Computed values

tetragonal Sc₄CoNi₃ (space group #123) by DFT (PBEsol) → length of lattice vector a 3.108 Å, lattice parameter c 12.48 Å, mass per unit volume 5.716 g/cm3, average nearest-neighbor distance 2.689 Å, shortest nearest-neighbor distance 2.675 Å
tetragonal CoPtNi₆ (space group #123) by DFT (PBEsol) → length of lattice vector a 3.545 Å, lattice parameter c 7.033 Å
monoclinic Pd₂Cu₂Sn (space group #12), nickel-on-palladium substitution (Ni(Pd)), 1 in every 12 substituted by DFT (r2SCAN) → length of lattice vector a 8.028 Å, b 4.009 Å, lattice parameter c 5.759 Å, ⟨dNN⟩ (dopant site, 12-fold coordination) 2.706 Å, volumetric strain based on volume per atom -1.093 %
trigonal Pb₄Sn₂SeTe₅ (space group #156), germanium-on-lead substitution (Ge(Pb)) (site 4 of 4), 1 in every 12 substituted by DFT (r2SCAN) → length of lattice vector a 4.513 Å, lattice parameter c 22.60 Å, ⟨dNN⟩ (dopant site, 6-fold coordination) 3.176 Å, volumetric strain based on volume per atom -0.410 %